Calculated properties

wz-AlN with a cation-site In concentration of 8.33%, no applied stress, one SQS realization with cell contents Al44In4N48, uniformly poled (one domain) by HSE (remark: not checked against measurements) -> elastic stiffness constant C11 386 GPa, elastic stiffness constant C12 138 GPa, elastic stiffness constant C13 108 GPa, elastic stiffness constant C33 370 GPa, elastic stiffness constant C44 114 GPa
dinickel silicide [Pnma], Ni-rich by 0.2 at.% by r2SCAN + transition-state theory with r2SCAN vibrations (remark: this method missed its lab check on diffusion in compounds; a lower path may exist) -> activation energy for net-transport (non-tracer) diffusion of whole formula units along the c axis at 300 °C 2.54 eV, lg(D_∥c/(cm²/s)) for net, non-tracer transport of complete formula units, T = 100 °C -36.7, lg(D_∥c/(cm²/s)) for net, non-tracer transport of complete formula units, T = 300 °C -24.7, lg(D_∥c/(cm²/s)) for net, non-tracer transport of complete formula units, T = 400 °C -21.4, c-axis Arrhenius prefactor of the net-transport diffusivity of formula units, non-tracer 0.004 cm²/s, activation volume of the effective mass-transport diffusion coefficient of complete formula units, non-tracer, ∥ c 1.15 atomic volumes
bare W(110) surface, reaction [C2H5O]* + HfI4 → I* + [C2H5O]HfI3 at a full inhibitor layer of ethanol (bound by EtOH → C2H5O* + ½ H2; 6.7 per nm²), less one molecule per cell,, 1.48 nm² periodic slab model by r2SCAN+rVV10 (remark: not checked against measurements; the reference layer relaxed to a lower form) -> reaction energy to the adsorbed products, relative to the separated reactants -1.81 eV
the gas-phase abstraction Ru(cymene)(chd) + H → Ru(cyclo[C(CH(CH2)(CH3))CHCHC(CH3)CHCH])(chd) + H2, chd: 1,3-cyclohexadiene, cymene: p-cymene by transition-state theory with Eckart tunneling on ωB97M-V//ωB97X-D3(BJ) (remark: not checked against measurements) -> log10 of the fraction of collisions leading to reaction at 100 °C (high-pressure limit) -7.6, log10 of the fraction of collisions leading to reaction at 200 °C (high-pressure limit) -6.5, log10 of the fraction of collisions leading to reaction at 300 °C (high-pressure limit) -5.8, log10 of the fraction of collisions leading to reaction at 400 °C (high-pressure limit) -5.3
P21/c monoclinic phase of ZrO2 with Zn dopants at 3.12% of cation sites and charge-neutralizing O vacancies at 1.56% of sites, no applied stress, one SQS realization with cell contents Zr31ZnO63 by r2SCAN+rVV10 (remark: not checked against measurements) -> bulk modulus (Voigt–Reuss–Hill average) 174 GPa, modulus of rigidity (Hill average) 88 GPa
the aqueous cleavage of the Si-O bond of Si(OH)3-OSi(OH)3 (a cluster model of SiO2) by HF2⁻, 1 further explicit water, etchant at 1 mol/L, associative path by ωB97M-V/SMD//B3LYP-D4 (remark: this method missed its lab check; with so few waters the separated reactants lie too high, so the etchant seems too reactive) -> free energy of activation ΔG_act (25 °C, max. rise from reactants or any prior minimum) 37.1 kJ/mol, log10 of the Eyring rate constant per bond (s⁻¹) at 25 °C and 1 M etchant 6.3, per-bond log_10(k_TST/L mol⁻¹ s⁻¹) at 25 °C in the dilute limit 7.9
subsurface oxygen occupying an interstitial position in Si-terminated tetragonal MoSi2(112), 4 O adatoms per cell (4.8 nm⁻²), the most weakly bound one moved to its preferred site between 2.15 and 4.3 Å deep while the rest remain adsorbed by rev-vdW-DF2 (remark: a host atom moved far off its site) -> largest O-induced displacement of a host atom (all O atoms in the cell combined) 1.37 Å, total host strain energy E_strain from all O atoms in the cell 3.30 eV
ordered Hf0.5Zr0.5O2 [Pc], N interstitial, polar orthorhombic phase, Hf and Zr in alternate (001) planes, charge 0, spin 1/2, about C1 symmetry, nucleus: Hf with 6 O at 2.06 to 2.24 Å and 1 N at 2.11 Å, 2.11 Å from the atom with the most spin by r2SCAN on HSE06 geometries -> spin density integrated over the atom's Voronoi cell 0.003 electrons
Be/Ge co-substituted wurtzite AlN with cation-site fractions of 4.17% Be and 4.17% Ge, no applied stress, one SQS realization with cell contents Al44Be2Ge2N48 by r²SCAN (remark: the same calculation in r2SCAN+rVV10 missed its lab check) -> optical dielectric constant normal to the c-axis 4.24, ε_∞,∥ 4.43
monoclinic ZrO2 [P21/c], F on O's site next to N on O's site, in its lowest form at each charge by DD-r2SCAN (remark: the supercell may bias an open shell's anisotropy; unreliable, as a carrier is only weakly bound; not checked against measurements) -> formation energy shift per percent of tensile biaxial (001) strain, q = -1, at E_F = E_V -79 meV/%, ∂E_form/∂ε for [100] uniaxial loading with free lateral relaxation, tensile strain positive, charge -1, Fermi energy at the VBM -89 meV/%
the gas-phase reaction BiCl3 + H2O → BiCl2(OH) + HCl by ωB97M-V//PBE0-D3(BJ) in PySCF (remark: not checked against measurements; the saddle lies below the separated products; the barrier from the reactants' complex may be much higher) -> enthalpy of activation at 298 K (one step, relative to separated reactants) 36.6 kJ/mol
GaMe3 adsorbed on bare TiN(111), ending in Ti, coverage 1.08 per nm², reacted: split into GaCH3 (on Ti) and 2 × CH3 (on Ti), 2 Ga-C bonds opened by r2SCAN+rVV10 (remark: this method missed its lab check; the slab's magnetism is unchecked; the slab's magnetism is probably much exaggerated; other products may be lower) -> reactive adsorption energy relative to the gas-phase molecule (negative = exothermic) -5.14 eV